DFT results

According to MS-PBEl, hexagonal Ge1 La3 Rh1 Sn1 Zn3 (#174) (remark: doubtful: it includes the strain energy of another functional's geometry) has a ΔE_mix vs. P-62m La3RhZn3Sn2 and P-62m La3RhZn3Ge2 of 7.401 meV atom⁻¹.